DFT results

At the DFT-PBEsol level, a (10-10)-oriented film of ScInTe2 (about 11 Å thick (on the ordered crystal's own axes), with Ag for the outermost In) shows a calculated band gap of 0.00 eV.
At the DFT (LDA) level, Cr2C (space group I4/mcm) (remark: doubtful: it includes the strain energy of another functional's geometry) shows an E_form of -0.03 eV per atom.
At the DFT-PBEsol level, the (010) Ba3SiI2 surface (space group Fddd, orthorhombic) (3.5 Å film) shows an ionization potential of 2.56 eV.
According to DFT-HSE06, W_{Nb} in A15 Nb3Rh (16.7% W) has a DOS near EF (about ±0.4 eV) of 0.637 states/eV per atom.
According to SG4, Ge_{Si} (8-fold site) in Nb5Si4 (space group P6_3/mcm, hexagonal) (1 in 16) has a DOS near EF (about ±0.4 eV) of 0.540 states/eV per atom.
According to vdW-DF-cx, FeZrAs2 (space group P4/nmm) has a DOS near EF (about ±0.4 eV) of 0.620 states/eV per atom.
According to DFT-PBEsol, scandium orthoniobate (ScNbO4) (space group C2/c, monoclinic) has a bulk elastic modulus of 163 GPa.
According to DFT-r2SCAN, the (100) Mn2Fe3Ni2 surface (space group C2/m, monoclinic) (14.8 Å film) (remark: not the ground state) has a DOS near EF (about ±0.2 eV) of 0.819 states/eV per atom, a DOS spin polarization near EF of -34.26 % and a largest on-site spin moment of 3.380 Bohr magnetons.
At the HSEsol+SOC level, S substituting for Se (site 4 of 4) in InGa3Se4 (space group P63mc) (1 in 24) shows a calculated largest eigenvalue gap in the neighborhood of the Fermi level of 1.421 eV and a calculated energy of the lowest unoccupied state relative to the highest occupied state of 1.421 eV.
According to DFT-HSE06, Cd substituting for Al (site 2 of 2) in Sc2GaAl2N5 (space group R3m) (1 in 8) (remark: doubtful: it includes the strain energy of another functional's geometry) has a substitution energy of 6.62 eV.
At the DFT-PBEsol level, Pt substituting for Sc in zircon-type ScVO4 (space group I41/amd) (1 in 6) shows a substitution energy of 10.56 eV.
According to DFT-r2SCAN, Ge2Bi2Se5 (space group Cm) has an E_form of -0.27 eV per atom.